First-principles data

Task: estimate the HSE06-D3(BJ)//r2SCAN+rVV10 result for tetrakis(ethylmethylamido)hafnium adsorbed on amorphous SiO$_{2}$ with 4.1 × 10¹⁴ F atoms/cm² (1.45 nm² supercell) (remark: not checked against measurements; one patch of a glass that a learned potential made; the slab has a lower form).
Answer: adsorption energy for molecular (undissociated) adsorption, negative if favorable -1.27 eV

Q: What does r2SCAN+rVV10 give for tricarbonyl(trimethylenemethane)ruthenium adsorbed on a full inhibitor layer of (dimethylamino)dimethyl(octyl)silane (bound by SiMe2(nOct)(NMe2) → SiC12H28N* + ½ H2; 1.1 per nm²), less one molecule per cell, on bare TiN(100) (1.78 nm² cell) (remark: not checked against measurements; its electronic state is in doubt)?
A: The adsorption energy for molecular (undissociated) adsorption, negative if favorable is -1.71 eV.

Task: estimate the optB88-vdW//r2SCAN+rVV10 result for trimethylindium adsorbed on a full inhibitor layer of (dimethylamino)trimethylsilane (bound by SiMe3(NMe2) + H* → SiC3H9* + C2H7N; 2.5 per nm²) on amorphous HfO$_{2}$ with 6.7×10¹⁴ OH/cm² (1.19 nm² supercell) (remark: not checked against measurements; one patch of a glass that a learned potential made).
Answer: adsorption energy for molecular (undissociated) adsorption, negative if favorable -0.65 eV